DFT results

1. Co7NiB8 [No. 6], neutral oxygen in an interstitial position (O_i), 32-atom supercell: OFR2 (remark: doubtful: the average over energy may be far from the value at the Fermi level itself, and can even change the other way) DOS within ~0.4 eV of EF 0.385 states/eV per atom
2. MgGa2 [No. 227], neutral magnesium vacancy (VMg), 48-atom supercell: hybrid DFT (HSE06) (remark: doubtful) DOS within ~0.4 eV of EF 0.382 states/eV per atom
3. alpha-titanium [No. 194], gallium substitutional (GaTi), x_Ga = 2.08%: WC DOS within ~0.4 eV of EF 1.296 states/eV per atom
4. MoSi2-type Cr2Al, nickel atom occupying an aluminum lattice site (NiAl), x_Ni = 11.1%: DFT-PBEsol DOS within ~0.4 eV of EF 0.839 states/eV per atom
5. HfNbSeSTe2 [No. 1]: r2SCAN+D3(BJ) (remark: doubtful: the average over energy may be far from the value at the Fermi level itself, and can even change the other way) DOS within ~0.4 eV of EF 0.467 states/eV per atom
6. Ca3Zn [No. 63], neutral native zinc interstitial (Zn_i), 24-atom supercell: r2SCAN+D3(BJ) DOS within ~0.4 eV of EF 0.913 states/eV per atom
7. Ga3AlN2P2 [R3m]: DFT-PBEsol DOS within ~0.4 eV of EF 0.083 states/eV per atom, Hill shear modulus 53.95 GPa, Young's modulus (Voigt–Reuss–Hill average) 139.2 GPa, elastic stiffness constant C11 178.4 GPa, elastic stiffness constant C12 72.77 GPa, elastic stiffness constant C13 62.49 GPa
8. Ta6CrAlC4 [No. 187], neutral aluminum-on-tantalum antisite defect (AlTa) (site 1 of 3), 48-atom supercell: mBEEF DOS within ~0.4 eV of EF 0.324 states/eV per atom